DFT results

Within HSE06 ΔSCF on r2SCAN+rVV10 geometries, a surface Al atom (bonded to 4 O, and to O of the adsorbate; 1.7 Å below the adsorbate-free surface's top heavy atom) beside intact adsorbed AlMe2(OiPr) on Al2O3 (amorphous, 7.2 surface OH per nm²) (coverage 0.90 per nm²) (remark: its lab check passed, but had no case like this; one small patch, and a learned potential made the glass; the surface is metastable, as it has a lower form; its calibration, in a metal, may not carry over; a bond of the surface opens) is found to have an Al 2p3/2 core-level binding energy (CLBE, from the surface's pre-adsorption vacuum level, aligned to one measured peak) of 79.76 eV.